Simulation summary

r2SCAN on r2SCAN+rVV10 geometries run on bulk anatase (I41/amd) TiO2 (remark: not checked against measurements; these methods wrongly put other TiO2 phases below rutile) finished: E − E_bulk(rutile, P42/mnm) = -42.5 meV per cation